Pd$_5$IrTe$_4$ [#5]
functional: r2SCAN
bulk modulus: 96 GPa

Ti$_4$Re$_2$OsPd [#123]
functional: r2SCAN
bulk modulus: 231 GPa

Y3O4 [Cmcm]
functional: r2SCAN
bulk modulus: 158 GPa

Hf$_9$N$_8$Te$_8$ [#166]
functional: r2SCAN
bulk modulus: 93 GPa

LiBiAl$_6$V$_8$O$_{32}$ [#146]
functional: r²SCAN+rVV10
bulk modulus: 58 GPa

HfTa$_7$O$_{20}$ [#1]
functional: r2SCAN
bulk modulus: 126 GPa

Ni$_3$MnO$_4$ [#139]
functional: r²SCAN+U
bulk modulus: 197 GPa

La$_2$Zr$_2$O$_5$SeS [#107]
functional: r2SCAN
bulk modulus: 117 GPa

ordered Hf$_{0.875}$Zr$_{0.125}$O$_2$ [#2]
functional: r2SCAN
bulk modulus: 204 GPa

Ni$_3$PtN [#221]
functional: r2SCAN
bulk modulus: 238 GPa

YbHf$_7$O$_6$N$_6$ [#205]
functional: r2SCAN
bulk modulus: 217 GPa

TiTeO$_5$ [#14]
functional: r²SCAN+rVV10
bulk modulus: 141 GPa

Ta$_4$Re$_3$Pd [#123]
functional: r2SCAN
bulk modulus: 275 GPa

Ba$_8$Sr$_8$Ca$_7$GdTaMo$_7$O$_{48}$ [#1]
functional: r2SCAN
bulk modulus: 123 GPa

CsPd2Rh2O8 [P21/m]
functional: r2SCAN
bulk modulus: 49 GPa

Nb3Ir5 [I4/mmm]
functional: r2SCAN
bulk modulus: 306 GPa

Bi$_3$SbS$_6$ [#11]
functional: r²SCAN+rVV10
bulk modulus: 40 GPa

Zn$_2$BeS$_3$ [#36]
functional: r²SCAN+rVV10
bulk modulus: 87 GPa

Mn6Sc2O9 [P-31m]
functional: r2SCAN
bulk modulus: 140 GPa

Na$_2$ReN$_3$ [#36]
functional: r2SCAN
bulk modulus: 52 GPa

chromium monoarsenide [#194]
functional: r²SCAN+rVV10
bulk modulus: 107 GPa

Co$_4$Pt$_{23}$ [#162]
functional: r2SCAN
bulk modulus: 252 GPa

Ni$_9$Be$_2$Ge$_2$As$_2$ [#42]
functional: r2SCAN
bulk modulus: 174 GPa

Pb$_2$Hf$_4$O$_{11}$ [#2]
functional: r2SCAN
bulk modulus: 110 GPa

SrCa$_2$N$_2$ [#60]
functional: r²SCAN+U
bulk modulus: 70 GPa

MoReO6 [Fm-3m]
functional: r2SCAN
bulk modulus: 248 GPa

Ca$_8$Pa$_7$TeF$_{48}$ [#225]
functional: PBEsol
bulk modulus: 54 GPa

BiZn$_6$IO$_8$F$_8$ [#10]
functional: r²SCAN+rVV10
bulk modulus: 134 GPa

ZnNiSnO4 [Imma]
functional: r²SCAN+U
bulk modulus: 169 GPa

BaCdZnAs$_2$ [#67]
functional: r²SCAN+rVV10
bulk modulus: 53 GPa

MgScZrTi2N5 [R3m]
functional: r2SCAN
bulk modulus: 230 GPa

BaCoIrAs2 [P4/nmm]
functional: r2SCAN
bulk modulus: 86 GPa